At the DFT-PBEsol level, V2FeAu [P4/mmm] (at 4 GPa) shows a volume of 13.1 Å³ per atom.
At the PET-OMat-S (machine-learned potential) level, Ge2Bi2Te5 [Cm] shows a volume of 34.2 Å³ per atom.
At the GFN1-xTB (tight binding) level, SiGe [R-3m] shows a volume of 23.0 Å³ per atom.
At the PET-OMat-S (machine-learned potential) level, PtNi3Si4 (platinum nickel silicide) [R3] shows a volume of 12.3 Å³ per atom.